Computed values

Formula; Symmetry; System; Theory; Remark; Result
N2O6Pd; -; neutral N monovacancy in a sheet, 36 atoms per supercell, pure elements as reference; PBEsol; -; defect formation energy 2.1 eV
HfS2Se4Sn2; -; freestanding sheet; r²SCAN+D3(BJ); -; electron affinity 5.5 eV
HfZrO4; I41/amd; (110) surface, 5.3 Å film; LDA; doubtful: it includes the strain energy of another functional's geometry; surface energy 2.1 J/m²
(0001) Al3Rh surface; P63/mmc; 3.9-Å-thick slab; rev-vdW-DF2; -; work function 3.4 eV
Bi2Ge3O9; P63/m; substitutional In on the Bi site, substitution level 1/4; DD-PBE0; -; "calculated widest gap near the Fermi level 4.415 eV; calculated gap between filled and empty levels 4.415 eV"
Ag2HgS2Se2Sn; C2; substitutional Cl on the Se site, substitution level 1/8; PET-OMAD-S (machine-learned potential); -; substitution energy -0.3 eV
(10-10) OSc3 surface; R-3c; 6.4-Å-thick slab; SG4; -; work function 3.0 eV
Co4Fe2Ge3Si; Pmm2; -; OFR2; doubtful: it includes the strain energy of another functional's geometry; energy of formation -0.2 eV per atom
HfSeTe; Cm; sheet, 1 layer; HSE06+D3(BJ); -; calculated band gap 0.4 eV
Na6H2Cl3F; Cm; -; HSE06; -; energy of formation -1.5 eV per atom
dihafnium silicide; I4/mcm; substitutional Pb on the Hf site, substitution level 1/16; PET-OMAD-S (machine-learned potential); -; substitution energy 2.0 eV
Ag6Sn2Zn; Immm; -; TM; doubtful: it includes the strain energy of another functional's geometry; energy of formation 0.0 eV per atom
MgYZn4; P6/mmm; neutral Y monovacancy, 36 atoms per supercell, pure elements as reference; SevenNet-0 (machine-learned potential); -; defect formation energy 2.5 eV
(1 1 0) chalcopyrite GaInSb2 surface; -; 6.7-Å-thick slab; MS-PBEl; doubtful: it includes the strain energy of another functional's geometry; surface energy 0.4 J/m²
(0 1 0) double perovskite La2MgO6Zr surface; -; 5.8-Å-thick slab; r2SCAN; -; ionization potential 5.3 eV
NiRu3Y4; -; (100)-oriented slab, around 7 Å thick, {110} surface in the parent cubic setting; rev-vdW-DF2; -; density of states within about 0.2 eV of the Fermi level 1.038 states/eV per atom
(11-20) Na2O2Sr surface; P-3m1; 7.5-Å-thick slab; HISS+SOC; -; ionization potential 4.7 eV
Ag3As2Cs3; R-3m; -; PET-OMat-S+D3(BJ) (machine-learned potential); -; bulk modulus 19 GPa
CuGaN2Ti4; P-6m2; substitutional Co on the Cu site, substitution level 1/4; PBEsol; -; density of states within about 0.4 eV of the Fermi level 0.595 states/eV per atom
Ta6Nb5; C2/m; -; PET-OMAD-S (machine-learned potential); -; lowest optical phonon at the zone centre (negative if imaginary) 68.84 cm⁻¹
(11-20) NSc2Sn surface; R-3m; 8.2-Å-thick slab; SevenNet-l3i5 (machine-learned potential); -; surface energy 1.0 J/m²
(0 0 1) Au3PdSn6 surface; P21/c; 14.4-Å-thick slab; HSE06; doubtful: it includes the strain energy of another functional's geometry; surface energy 0.7 J/m²
(1 0 0) AsIn3S2 surface; Immm; 7.9-Å-thick slab; r2SCAN; -; work function 4.6 eV
boron monoselenide; Fmm2; -; HISS; doubtful; mean electron mass 0.35 electron masses
Ag3Hf2Pt2Sc; Amm2; -; r2SCAN; -; "density 12.26 g/cm³; mean distance to the nearest neighbour 2.770 Å; lattice constant a 3.260 Å; lattice constant b 12.70 Å; lattice constant c 7.302 Å; mean distance from Sc to its 12 nearest neighbours 3.012 Å"
(11-20) Ba2Rh surface; P-3m1; 4.4-Å-thick slab; BEEF-vdW; doubtful: it includes the strain energy of another functional's geometry; surface energy 0.3 J/m²
L12 Pd3Sn; Pm-3m; substitutional Si on the Sn site, substitution level 1/8; PBEsol+DMFT; -; "largest lasting moment of a d shell in the paramagnet 0.003 μB; largest instantaneous moment of a d shell 0.686 μB"
Ru2PtAl3; Cmmm; -; SOGGA; -; density of states within about 0.4 eV of the Fermi level 0.386 states/eV per atom
Ta2VW3; P4/mmm; neutral O interstitial, 24-atom cell; optB88-vdW; -; density of states within about 0.4 eV of the Fermi level 0.604 states/eV per atom
Bi2NiPt; P-3m1; -; PBEsol; -; "elastic constant C13 87.13 GPa; elastic constant C33 186.4 GPa; elastic constant C44 43.69 GPa; Poisson's ratio (Hill average) 0.351; longitudinal speed of sound in a polycrystal 3.474 km/s; transverse speed of sound in a polycrystal 1.663 km/s"
baddeleyite-type NOTa; -; substitutional Lu on the Ta site, 25% Lu substitution; vdW-DF-cx; doubtful; "net spin moment of the cell 0.391 μB; largest spin moment on one atom 0.112 μB"
Ga5BAs6; P1; Al substituting for B, 1 in 4; HSE06; -; "calculated widest gap near the Fermi level 1.248 eV; calculated gap between filled and empty levels 1.248 eV"